Calculated properties

According to MACE-MPA-0 (machine-learned potential), the (001) surface of YInN2 (I41/amd) (7.0 Å film) has a surface energy of 0.94 J/m2.
At the GGA-PBEsol level, the (11-20) surface of PdFe (R-3m) (9.5 Å film) (remark: doubtful: it includes the strain energy of another functional's geometry) shows a surface energy of 2.11 J/m2.
According to GGA-PBE, the (001) surface plane of C54 TiSi2 (t_film = 6.4 Å) (remark: doubtful: it includes the strain energy of another functional's geometry) has a surface energy of 1.88 J/m2.
According to PET-MAD-S 1.6 (machine-learned potential), the (10-10) surface plane of wurtzite AlN (t_film = 10.8 Å) has a surface energy of 2.38 J/m2.
According to r2SCAN meta-GGA, the (110) surface plane of vacancy-ordered double perovskite Cs2PtBr6 (t_film = 3.8 Å) has a surface energy of 0.14 J/m2.
According to r2SCAN meta-GGA, the (010) surface plane of Ge5STe4 (Cm, No. 8) (t_film = 8.2 Å) (remark: doubtful: it includes the strain energy of another functional's geometry) has a surface energy of 0.20 J/m2.
According to GGA-PBE, the (100) surface plane of InGa2N3 (Cmc21, No. 36) (t_film = 5.0 Å) has a surface energy of 1.56 J/m2.
According to DFT-LDA, the (11-20) surface plane of Si4C (R3m, No. 160) (t_film = 7.0 Å) (remark: doubtful: it includes the strain energy of another functional's geometry) has a surface energy of 1.08 J/m2.
According to PET-OMat-S (machine-learned potential), the (10-10) surface of RhCo (R-3m) (4.6 Å film) has a surface energy of 2.20 J/m2.
At the GGA-PBEsol level, the (0001) surface plane of Li2AgP (P63/mmc, No. 194) (t_film = 7.6 Å) shows a surface energy of 0.49 J/m2.
According to MACE-MPA-0 (machine-learned potential), the (100) surface of HfO2 (P42/nmc) (12.4 Å film) has a surface energy of 1.24 J/m2.
At the DFT-LDA level, the (010) surface of Mg4CdO5 (Immm) (6.5 Å film) shows a surface energy of 0.95 J/m2.